Computed values

## cubic palladium diselenide, sodium substitutional on palladium, 1 out of 8
r2SCAN+SOC results
DOS within ~0.4 eV of E_F: 0.523 states/eV per atom

## monoclinic La₂NSeF(110) surface (C2/m, No. 12), 11.4 Å thin film
r2SCAN+SOC results
ionisation energy: 4.69 eV

## Ru5CoAl6 (P4/mmm), neutral Al vacancy (14-fold site), 24-atom cell, from the pure elements
GGA-PBEsol results
defect formation enthalpy ΔH_f: 4.57 eV

## cubic InPdPtCa(110) surface (F4̄3m, No. 216), 9.4 Å thin film
HSE results
remark: doubtful: it includes the strain energy of another functional's geometry
surface energy γ: 0.53 J m⁻²

## monoclinic ordered CdSe₀.₅Te₀.₅ (Cm, No. 8)
GGA-PBEsol results
cell length a: 7.701 angstrom
lattice constant b: 4.458 angstrom
lattice parameter c: 14.74 angstrom
crystallographic density D_x: 5.750 g cm⁻³
average nearest-neighbor distance: 2.695 angstrom
mean Se–neighbor distance (4 nearest neighbors): 2.673 angstrom

## Sn₂In, (001) slab, ~7 Å thick, outermost Sn replaced by Pb
r²SCAN results
E_vac − E_F: 3.56 eV

## orthorhombic Ga₃In₃Cu₂P₄S₄ (I222, No. 23)
r²SCAN results
theoretical band gap: 0.70 eV

## tetragonal InZnY₂(110) surface (P4/mmm, No. 123), 7.6 Å thin film
HSE results
remark: doubtful: it includes the strain energy of another functional's geometry
surface energy γ: 1.08 J m⁻²

## orthorhombic AlCr (Imma, No. 74), neutral aluminum on the chromium site, Al-rich limit, 36-atom supercell
r²SCAN results
remark: doubtful: the cells may be in different spin or electronic states, so their differences needn't come from the stated change
defect formation enthalpy ΔH_f: -2.61 eV

## trigonal cesium nonachlorodibismuthate (P321, No. 150)
HSE results
remark: doubtful: it includes the strain energy of another functional's geometry
ΔE_f: -1.57 eV per atom

## orthorhombic GaMnMg₂N₄ (Pmn2₁, No. 31)
HISS results
remark: doubtful
m_h* (harmonic average over directions): 1.266 m0

## inverse spinel cobalt orthotitanate (Imma, No. 74)
PBEsol+DMFT results
remark: not the ground state
largest local d moment surviving at long times in the paramagnet: 2.860 Bohr magnetons
maximum short-time (τ = 0) d-shell moment: 2.887 Bohr magnetons

## V2TiO5 (Cmcm)
r2SCAN+D3(BJ)-ATM results
maximum local spin moment: 1.597 Bohr magnetons

## tetragonal Au₂CaSi₂(100) surface (I4/mmm, No. 139), 12.9 Å thin film
vdW-DF3-opt2 results
remark: doubtful: it includes the strain energy of another functional's geometry
surface energy γ: 1.09 J m⁻²

## Cd2Zn3SSe4 (C2)
r2SCAN50 results
theoretical widest DOS gap near the Fermi level E_F: 4.625 eV
theoretical energy of the lowest unoccupied state relative to the highest occupied state: 4.625 eV

## Au5BiS4 (P-1), (100) surface, 4.0 Å film
GGA-PBEsol results
E_vac − E_F: 5.35 eV

## trigonal Ga₁₂AuPd₁₁Mg₆Ca₆ (P31m, No. 157)
r2SCAN+SOC results
DOS within ~0.4 eV of E_F: 0.395 states/eV per atom

## rhombohedral CuCo₃S₈ (R3̄, No. 148), tin substitutional on cobalt, 1 out of 6
GGA-PBEsol results
DOS within ~0.4 eV of E_F: 0.477 states/eV per atom
spin polarization near the Fermi level: 21.16 %
total spin moment m_s of the cell: 4.512 Bohr magnetons
maximum local spin moment: 0.961 Bohr magnetons

## HfPt2S2Se4 (C2/m)
rVV10 results
remark: doubtful
average electron effective mass: 0.64 m0

## tetragonal BiSn₄Te₅ (I4/m, No. 87), sulfur substitutional on tellurium (next to 1 Bi and 5 Sn), 1 out of 15
HSE12s results
remark: doubtful: the cells may differ in a second way, such as a distortion that only some of them made, so their differences needn't come from the stated change
DOS within ~0.4 eV of E_F: 0.269 states/eV per atom

## monoclinic LiNaH₂S₂ (C2, No. 5)
HISS results
theoretical widest DOS gap near the Fermi level E_F: 5.013 eV
theoretical energy of the lowest unoccupied state relative to the highest occupied state: 5.013 eV

## hexagonal Pt₂YGe(101̄0) surface (P6₃/mmc, No. 194), 15.0 Å thin film
r²SCAN results
remark: doubtful
DOS within ~0.2 eV of E_F: 0.362 states/eV per atom

## HfNb2VN4 (P3m1), (11-20) surface, 4.4 Å film
HSE results
DOS within ~0.2 eV of E_F: 0.338 states/eV per atom

## cubic PdMoTi₂ (Fm3̄m, No. 225)
r2SCAN+SOC results
volume: 15.4 A^3/atom